## Hg3ZnS4(110) surface [No. 121]
r2SCAN+rVV10 results
surface energy: 0.44 J/m²

## Y8Pd7AgBi8(310) surface [No. 216]
r2SCAN results
surface energy: 1.08 J/m²

## ZrNb5C5(010) surface [No. 12]
PBEsol results
surface energy: 1.93 J/m²

## MgRhBi2(10-10) surface [No. 164]
r2SCAN results
surface energy: 0.67 J/m²

## Nd8Cr7RuO24(1-10) surface [No. 2]
r2SCAN+U results
surface energy: 1.66 J/m²

## CuPt-ordered GaAlAs2(11-20) surface
r2SCAN results
surface energy: 0.79 J/m²

## BaAl2Si2(201) surface [No. 62]
r2SCAN results
surface energy: 0.83 J/m²

## In6Te7(10-2) surface [No. 11]
r2SCAN+rVV10 results
surface energy: 0.33 J/m²

## Au2TiAl(311) surface [No. 225]
r2SCAN results
surface energy: 1.36 J/m²

## Hf3Sn [I4/mmm], (001) surface
r2SCAN+rVV10 results
surface energy: 1.91 J/m²

## Mn11Sb8(101) surface [No. 62]
r2SCAN results
remark: perhaps lowered by a distortion
surface energy: 0.57 J/m²

## Mg2Si5N8 [P21], (101) surface
r2SCAN results
surface energy: 1.98 J/m²